First-principles data

second transition state in the aqueous oxidation of the Ge-Si bond of GeH(SiH3)2-SiH3 (a cluster model of SiGe) by H2O2 with F⁻, 3 further explicit waters, etchant at 1 mol/L, its parts already together, multistep oxidation; at this point: Ge-O forms, Si-O forms, Ge-Si breaks, O-O breaks and H transfer; ωB97M-V/SMD//B3LYP-D4; bond order (Wiberg) of the Ge–Si linkage to the departing fragment 0.15; IAO partial charge of the central Ge -0.40 e; IAO partial charge of the leaving silicon atom 1.03 e; bond order (Wiberg) of the nascent Ge–O bond 0.18
first intermediate in the aqueous cleavage of the Ge-Si bond of GeH2(OH)-SiH3 (a cluster model of SiGe) by F⁻ with NH4⁺, 3 further explicit waters, etchant at 1 mol/L, its parts already together, associative path; at this point: adduct; ωB97M-V/SMD//B3LYP-D4; bond order (Wiberg) of the Ge–Si linkage to the departing fragment 0.97; IAO partial charge of the central Ge 0.65 e; IAO partial charge of the leaving silicon atom 0.41 e; Wiberg bond index (WBI) for the new Ge-F bond 0.16